BiHg2Dy5 [No. 140] by r2SCAN → elongation of the equilibrium crystal shape 1, equilibrium crystal shape (ECS) flatness 1.146, area fraction of the dominant facet family in the Wulff shape 16 %, Wulff-averaged surface energy 1.06 J m⁻², ΔEf (5 nm particle) -0.394 eV/atom, sphericity of the equilibrium crystal shape 0.97
Pd5Ni [No. 123] by r2SCAN → elongation of the equilibrium crystal shape 1, equilibrium crystal shape (ECS) flatness 1.04, Wulff-averaged surface energy 1.641 J m⁻², ΔEf (5 nm particle) 0.175 eV/atom, sphericity of the equilibrium crystal shape 0.93
PdNb3 [No. 65] by r2SCAN → elongation of the equilibrium crystal shape 1, equilibrium crystal shape (ECS) flatness 1.14, area fraction of the dominant facet family in the Wulff shape 35 %, Wulff-averaged surface energy 2.206 J m⁻², ΔEf (5 nm particle) 0.124 eV/atom, sphericity of the equilibrium crystal shape 0.95
SbO5P [No. 15] by r2SCAN+rVV10 → elongation of the equilibrium crystal shape 1.01, equilibrium crystal shape (ECS) flatness 1.246, area fraction of the dominant facet family in the Wulff shape 41 %, Wulff-averaged surface energy 1.27 J m⁻², ΔEf (5 nm particle) -1.860 eV/atom, sphericity of the equilibrium crystal shape 0.90
Ca7Sb3O2 [No. 139] by r2SCAN+rVV10 → elongation of the equilibrium crystal shape 1, equilibrium crystal shape (ECS) flatness 1.07, area fraction of the dominant facet family in the Wulff shape 25 %, Wulff-averaged surface energy 0.709 J m⁻², ΔEf (5 nm particle) -1.733 eV/atom, sphericity of the equilibrium crystal shape 0.93
MoZrN [No. 129] by r2SCAN → elongation of the equilibrium crystal shape 1, equilibrium crystal shape (ECS) flatness 1.4, area fraction of the dominant facet family in the Wulff shape 54 %, Wulff-averaged surface energy 1.86 J m⁻², ΔEf (5 nm particle) -1.043 eV/atom, sphericity of the equilibrium crystal shape 0.81
CeNiPtGe2 [P21/m] by r2SCAN → elongation of the equilibrium crystal shape 1.02, equilibrium crystal shape (ECS) flatness 1, Wulff-averaged surface energy 1.164 J m⁻², ΔEf (5 nm particle) -0.674 eV/atom, sphericity of the equilibrium crystal shape 0.94
MnNiF6 [No. 148] by r2SCAN+U → elongation of the equilibrium crystal shape 1.01, equilibrium crystal shape (ECS) flatness 1, area fraction of the dominant facet family in the Wulff shape 94 %, Wulff-averaged surface energy 0.48 J m⁻², ΔEf (5 nm particle) -2.413 eV/atom, sphericity of the equilibrium crystal shape 0.83
Ti4SiN2 [Cmcm] by r2SCAN → elongation of the equilibrium crystal shape 1.24, equilibrium crystal shape (ECS) flatness 1.012, area fraction of the dominant facet family in the Wulff shape 56 %, Wulff-averaged surface energy 1.95 J m⁻², ΔEf (5 nm particle) -1.234 eV/atom, sphericity of the equilibrium crystal shape 0.89
Pd5S2 [C2/c] by r2SCAN+rVV10 → elongation of the equilibrium crystal shape 1.09, equilibrium crystal shape (ECS) flatness 1.133, area fraction of the dominant facet family in the Wulff shape 19 %, Wulff-averaged surface energy 1.02 J m⁻², ΔEf (5 nm particle) -0.131 eV/atom, sphericity of the equilibrium crystal shape 0.95
InV2C [No. 194] by r2SCAN → elongation of the equilibrium crystal shape 1.05, equilibrium crystal shape (ECS) flatness 1, area fraction of the dominant facet family in the Wulff shape 43 %, Wulff-averaged surface energy 1.825 J m⁻², ΔEf (5 nm particle) -0.242 eV/atom, sphericity of the equilibrium crystal shape 0.92
Ca2GeO4 [No. 62] by r2SCAN → elongation of the equilibrium crystal shape 1.043, equilibrium crystal shape (ECS) flatness 1.12, area fraction of the dominant facet family in the Wulff shape 27 %, Wulff-averaged surface energy 1.08 J m⁻², ΔEf (5 nm particle) -2.679 eV/atom, sphericity of the equilibrium crystal shape 0.94
MgLaSi [No. 139] by r2SCAN+rVV10 → elongation of the equilibrium crystal shape 1, equilibrium crystal shape (ECS) flatness 1.41, area fraction of the dominant facet family in the Wulff shape 35 %, Wulff-averaged surface energy 0.97 J m⁻², ΔEf (5 nm particle) -0.377 eV/atom, sphericity of the equilibrium crystal shape 0.87
Ba3Zr2O6 [I4/mmm] by r2SCAN → elongation of the equilibrium crystal shape 1, equilibrium crystal shape (ECS) flatness 1.57, area fraction of the dominant facet family in the Wulff shape 37 %, Wulff-averaged surface energy 0.741 J m⁻², ΔEf (5 nm particle) -3.056 eV/atom, sphericity of the equilibrium crystal shape 0.88
CrMn2SbO6 [No. 146] by r2SCAN+U → elongation of the equilibrium crystal shape 1
Ni3Gd2 [No. 64] by r2SCAN → elongation of the equilibrium crystal shape 1.05, equilibrium crystal shape (ECS) flatness 1.166, area fraction of the dominant facet family in the Wulff shape 31 %, Wulff-averaged surface energy 1.37 J m⁻², ΔEf (5 nm particle) -0.135 eV/atom, sphericity of the equilibrium crystal shape 0.96